DFT results

BaIrPtS2O4 (C2) | SevenNet-0 (machine-learned potential) | elastic-constant Debye temperature T_D 217.5 K
ordered W2.5Mo0.5Ni (P-4m2) | hybrid DFT (HSE06) | elastic-constant Debye temperature T_D 393.2 K
intermetallic Y2Cu3Al2 (C2/m) | DFT (r2SCAN) | elastic-constant Debye temperature T_D 336.8 K
ZrMo3C2N2 (C2/m) | DFT (PBEsol) | elastic-constant Debye temperature T_D 719.8 K
MgZnPb6S8 (magnesium zinc lead sulfide) (P-1) | PET-OMAD-S (machine-learned potential) | elastic-constant Debye temperature T_D 206.3 K
SrHOBr (P63mc) | DFT (PBEsol) | elastic-constant Debye temperature T_D 240.6 K
Ba2CdP2 (Ibam) | PET-OMat-S (machine-learned potential) | elastic-constant Debye temperature T_D 190.1 K
intermetallic Zr6NbRh5 (Immm) | DFT (PBEsol) | elastic-constant Debye temperature T_D 282.8 K
ordered Nb3Te0.5S0.5 (Pm-3) | PET-OMAD-S (machine-learned potential) | elastic-constant Debye temperature T_D 367.9 K
Ga5NP4 (I-4) | GFN1-xTB (tight binding) | elastic-constant Debye temperature T_D 387.0 K
Ca2Rh2Sb (calcium rhodium antimonide) (C2/c) | DFT (PBEsol) | elastic-constant Debye temperature T_D 279.1 K
Ti2MoC3 (titanium molybdenum carbide) (Pnma) | DFT (PBEsol) | elastic-constant Debye temperature T_D 885.1 K
IrPdPtAgO6 (R3) | hybrid DFT (HSE06) | elastic-constant Debye temperature T_D 346.3 K
La6PS5 (C2/m) | DFT (PBEsol) | elastic-constant Debye temperature T_D 319.3 K
TlGeSbBr6 (P312) | DFT (PBEsol) | elastic-constant Debye temperature T_D 106.4 K
Ba2InSe4 (barium indium selenide) (P21/m) | PET-OMAD-S (machine-learned potential) | elastic-constant Debye temperature T_D 175.2 K
SnSeO5 (C2/c) | DFT (PBEsol) | elastic-constant Debye temperature T_D 330.1 K
CeAu4ZnGa (I-4m2) | MACE-MPA-0 (machine-learned potential) | elastic-constant Debye temperature T_D 135.1 K
Sc3GaO (Pmmm) | DFT (r2SCAN) | elastic-constant Debye temperature T_D 371.4 K
intermetallic Zr4Ti4CuAg3 (I4mm) | EAM (force field) (remark: doubtful: it relaxed to a cell whose proportions differ from the given one's by over 8%) | elastic-constant Debye temperature T_D 251.9 K
W3PN2 (P-62c) | SevenNet-l3i5 (machine-learned potential) | elastic-constant Debye temperature T_D 418.6 K
Mo5Al (C2/m) | DFT (r2SCAN) | elastic-constant Debye temperature T_D 464.0 K
intermetallic Ba3Sr3La2In8 (I4/mmm) | SevenNet-0 (machine-learned potential) | elastic-constant Debye temperature T_D 130.8 K
Zr3Ta2C5 (zirconium tantalum carbide) (C2/m) | DFT (PBEsol) | elastic-constant Debye temperature T_D 658.1 K